| compound | space group | functional | remark | result |
|---|---|---|---|---|
| LaY<sub>3</sub>O | P4/mmm | r²SCAN | doubtful: the cell and its end members may not have kept one structure | mixing enthalpy with respect to Pm-3m La<sub>4</sub>O and Pm-3m Y<sub>4</sub>O -42.02 meV/atom |
| La3YO | Pm-3m | MACE-MPA-0 (machine-learned potential) | - | mixing enthalpy with respect to Pm-3m La<sub>4</sub>O and Pm-3m Y<sub>4</sub>O -25.03 meV/atom; Hill-averaged Poisson ratio 0.259; longitudinal wave speed c<sub>L</sub> in a polycrystal 3.933 km s⁻¹; v<sub>t</sub> (polycrystal) 2.244 km s⁻¹; Debye temperature derived from elastic moduli 244.8 K |
| La<sub>2</sub>Y<sub>2</sub>O | P4/mmm | MACE-MPA-0 (machine-learned potential) | doubtful: the cell and its end members may not have kept one structure | mixing enthalpy with respect to Pm-3m La<sub>4</sub>O and Pm-3m Y<sub>4</sub>O -43.14 meV/atom |